Calculated properties

- trigonal TiVNb2S8 [P-3m1]: rVV10 frequency of the lowest Γ-point optical mode (negative values denote imaginary frequencies) -49.36 1/cm
- cubic NaSrCoH6 [F-43m]: HSE06 enthalpy of formation -0.47 eV/atom
- tetragonal CaLiGa3 [I-4m2], using the CaZnGa3 cell parameters: HSE06 bulk modulus 52 GPa
- tetragonal Ge2SiN4 [I-42d], uniaxially strained by -2% along [001]: GW (G₀W₀@r2SCAN) calculated energy gap 4.55 eV